Simulation summary

formula & case & functional & remark & energy of the separated products relative to the separated reactants [eV] \\
\hline
LiF(100) & ligand transfer F* + CF3COOH → CF3COO* + HF, which hands CF3COO to a top Li atom (originally bonded to 5 F), 1.18 nm² cell & ωB97M-V//r²SCAN+rVV10 & not checked against measurements; the ligand ends on another atom & 0.26 \\